When the yttrium copper sulfide YCu$_5$S$_4$ in P$\bar{3}$m1, no. 164 is calculated with r2SCAN+rVV10, the atomic volume is 17 Å^3/atom.
When Si2Bi2Se in P-1 is calculated with r2SCAN+rVV10, the ΔE$_f$ is -0.1 eV atom⁻¹.